formula	symmetry	case	theory	remark	result
Sc2Cu2Sn	Cmmm	-	TM	-	electronic density of states near the Fermi level (within about 0.2 eV) 0.763 states/eV per atom
W2Mo8Cr	C2/m	(100) face, 7.6 Å thick	GGA-PBEsol	-	electronic density of states near the Fermi level (within about 0.2 eV) 0.976 states/eV per atom
Ca2Pd2Ag	Immm	(100) face, 8.9 Å thick	LDA	-	electronic density of states near the Fermi level (within about 0.2 eV) 0.316 states/eV per atom
UIrSi3	I4mm	(100) face, 4.1 Å thick	PBEsol+D3(BJ)	-	electronic density of states near the Fermi level (within about 0.2 eV) 1.467 states/eV per atom; near-E_F spin polarization 71.11 %; maximum site-projected spin moment 1.828 μB
Fe2Ir	Cmcm	-	GGA-PBEsol	not the ground state; doubtful	electronic density of states near the Fermi level (within about 0.2 eV) 1.165 states/eV per atom; maximum site-projected spin moment 0.969 μB; near-E_F spin polarization 2.78 %
NbMoSe3Te	Pmn21	sheet, 2 layers	MS-PBEl	-	electronic density of states near the Fermi level (within about 0.2 eV) 0.794 states/eV per atom
ScZr7	Immm	-	N12	-	electronic density of states near the Fermi level (within about 0.2 eV) 0.839 states/eV per atom
TaNbMoP3	Cm	(010) face, 9.8 Å thick	HSE	-	electronic density of states near the Fermi level (within about 0.2 eV) 0.414 states/eV per atom
Mg2NbPd3	P4/mmm	(110) face, 4.1 Å thick	LDA	-	electronic density of states near the Fermi level (within about 0.2 eV) 0.805 states/eV per atom
La2NiSn4	Amm2	(010) face, 11.3 Å thick	WC	-	electronic density of states near the Fermi level (within about 0.2 eV) 0.786 states/eV per atom
Ti3Co2Al3	P-62m	(10-10) face, 11.6 Å thick	TM	-	electronic density of states near the Fermi level (within about 0.2 eV) 0.802 states/eV per atom
Hf6GeAs2	P-62m	-	HSE12s	-	electronic density of states near the Fermi level (within about 0.2 eV) 0.285 states/eV per atom
Y2RuNi	P4/mmm	-	LDA	doubtful	electronic density of states near the Fermi level (within about 0.2 eV) 0.492 states/eV per atom; mean carrier speed at the Fermi energy 4.001 10⁵ m/s
CaLaS2	P4/mmm	(110) face, 17.2 Å thick	HISS+SOC	-	electronic density of states near the Fermi level (within about 0.2 eV) 0.241 states/eV per atom
WB2	R-3m	(11-20) surface, 11.7 Å film	r²SCAN	-	electronic density of states near the Fermi level (within about 0.2 eV) 0.201 states/eV per atom
Ti2RhC	R-3m	(11-20) surface, 7.4 Å film	AM05	-	electronic density of states near the Fermi level (within about 0.2 eV) 0.768 states/eV per atom
Sc2BiTe	R-3m	(11-20) face, 4.2 Å thick	GGA-PBEsol	-	electronic density of states near the Fermi level (within about 0.2 eV) 0.861 states/eV per atom
Ba3SrPt3	R-3	(0001) face, 12.0 Å thick	HSE	-	electronic density of states near the Fermi level (within about 0.2 eV) 0.425 states/eV per atom
YbAl2Ge2	P-3m1	(0001) face, 20.2 Å thick	GGA-PBEsol	doubtful	electronic density of states near the Fermi level (within about 0.2 eV) 1.298 states/eV per atom
Ba2Au	I4/mcm	-	r²SCAN	-	electronic density of states near the Fermi level (within about 0.2 eV) 0.968 states/eV per atom
YRh2Bi2	Pmmn	(010) face, 9.5 Å thick	WC	-	electronic density of states near the Fermi level (within about 0.2 eV) 0.578 states/eV per atom
Ru2Pt3	R-3m	(10-11) face, 9.4 Å thick	GGA-PBEsol	-	electronic density of states near the Fermi level (within about 0.2 eV) 1.312 states/eV per atom
MnCo2Se6	C2/m	freestanding sheet, 2-layer	MS-B86bl	-	electronic density of states near the Fermi level (within about 0.2 eV) 0.390 states/eV per atom; near-E_F spin polarization 12.02 %; maximum site-projected spin moment 3.078 μB
VSb3Se8	R-3m	freestanding sheet, 1 monolayer	r2SCAN+D3(BJ)	-	electronic density of states near the Fermi level (within about 0.2 eV) 0.271 states/eV per atom; maximum site-projected spin moment 1.809 μB
CaY2Ru	P4/mmm	(110) surface, 9.6 Å film	GGA-PBEsol	-	electronic density of states near the Fermi level (within about 0.2 eV) 0.975 states/eV per atom
TaFe2Pt	I-4m2	(100) face, 3.7 Å thick	HSE	-	electronic density of states near the Fermi level (within about 0.2 eV) 0.503 states/eV per atom; near-E_F spin polarization -38.05 %; maximum site-projected spin moment 3.260 μB
V2IrC	P6_3/mmc	-	v2-sregTM	-	electronic density of states near the Fermi level (within about 0.2 eV) 0.604 states/eV per atom
MgPd2As	-	(001) thin film, thickness t ≈ 8 Å (ordered-cell indices), Cd substitution at the outermost Mg sites	HSE12s	-	electronic density of states near the Fermi level (within about 0.2 eV) 0.375 states/eV per atom
AuCu5	Cmmm	-	rMS-RPBEl	-	electronic density of states near the Fermi level (within about 0.2 eV) 0.296 states/eV per atom
SrMnSi	-	(100) film, about 10 Å thick (on the ordered crystal's own axes), with Ba for the outermost Sr	r²SCAN	-	electronic density of states near the Fermi level (within about 0.2 eV) 0.636 states/eV per atom; near-E_F spin polarization 0.17 %; maximum site-projected spin moment 3.050 μB
BaMgAl2Si	Imm2	-	r2SCAN+D3(BJ)	-	electronic density of states near the Fermi level (within about 0.2 eV) 0.252 states/eV per atom
BaMg5Ga2	Immm	(100) face, 11.2 Å thick	r²SCAN	-	electronic density of states near the Fermi level (within about 0.2 eV) 0.498 states/eV per atom